{"formula": "Ta₂NbSi₂", "sg": "#127", "case": "(100) surface, film 13.4 angstroms in thickness", "xc": "GGA-PBEsol", "work function [eV]": 4.50}
{"formula": "MgRuRhSi", "sg": "#216", "case": "(110) surface, film 8.4 angstroms in thickness", "xc": "LDA", "remark": "doubtful: it includes the strain energy of another functional's geometry", "surface energy [J/m²]": 2.14}
{"formula": "Mg2AuAg", "sg": "P4/mmm", "case": "neutral Mg-on-Au antisite, 32-atom cell, from the pure elements", "xc": "SevenNet-0 (machine-learned potential)", "remark": "doubtful: it relaxed to a cell whose proportions differ from the given one's by over 8%", "formation energy [eV]": 1.17}
{"formula": "Sc₅Al₃", "sg": "#139", "case": "(100) surface, film 4.3 angstroms in thickness", "xc": "r2SCAN+rVV10", "computed band gap [eV]": 0.00}
{"formula": "AuCoO₂", "sg": "#194", "case": "Zn-for-Co substitution, sublattice concentration 1/8", "xc": "GGA-PBEsol", "remark": "doubtful: the moment doesn't fit the electron count, so bands are partly filled on this k-mesh", "net spin moment of the cell [μB]": 0.746, "largest spin moment on one atom [μB]": 0.072}
{"formula": "Ga₂Al₃O₈", "sg": "#12", "xc": "MACE-MPA-0 (machine-learned potential)", "bulk modulus [GPa]": 157}
{"formula": "Au2Cu2SnSb", "sg": "I4mm", "case": "neutral Sn-on-Sb antisite, 30-atom cell", "xc": "r2SCAN+SOC", "density of states within about 0.4 eV of the Fermi level [states/eV per atom]": 0.315}
{"formula": "GaAl₄As₃Sb₂", "sg": "#119", "case": "Sn-for-Al substitution (site 1 of 2), sublattice concentration 1/20", "xc": "GGA-PBEsol", "remark": "doubtful", "substitution energy [eV]": 1.10}
{"formula": "GeSiN₂O", "sg": "#25", "xc": "LDA", "computed widest gap near the Fermi level [eV]": 3.718, "computed gap between filled and empty levels [eV]": 3.718}
{"formula": "theta-Al₂O₃", "case": "As-for-O substitution (site 1 of 3), sublattice concentration 1/36", "xc": "r²SCAN", "remark": "doubtful: the cell isn't fully relaxed", "net spin moment of the cell [μB]": 1, "largest spin moment on one atom [μB]": 0.336}
{"formula": "MgY₂Au", "case": "(110) film, roughly 8 Å in thickness, outermost Au sites occupied by Pd", "xc": "vdW-DF-cx", "work function [eV]": 3.48}
{"formula": "Cd5Hg3Se6Te2", "sg": "P1", "case": "neutral Te vacancy (next to 2 Cd and 2 Hg), 32-atom cell, from the pure elements", "xc": "r2SCAN+SOC", "remark": "doubtful: it includes the strain energy of another functional's geometry", "formation energy [eV]": 1.89}